Computed values

Task: estimate the r2SCAN result for Co2Si3 (P-4c2) (remark: has imaginary modes).
Answer: most imaginary phonon frequency -131 cm-1 and highest phonon frequency 469 cm-1

Q: What does r2SCAN give for MnCo5 (P-62m) (remark: has imaginary modes)?
A: The most imaginary phonon frequency is -131 cm-1 and the highest phonon frequency is 314 cm-1.

Task: estimate the r²SCAN+rVV10 result for Bi6GeSe10 (R-3m) (remark: has imaginary modes).
Answer: most imaginary phonon frequency -28 cm-1 and highest phonon frequency 185 cm-1